PtTeBr2 (P21/m), on the lattice of PtTeCl2
functional: HSE06 hybrid DFT
theoretical band gap: 1.53 eV

Pt3Ni2In (P4/mmm, tetragonal)
functional: vdW-DF-C09
theoretical band gap: 0.00 eV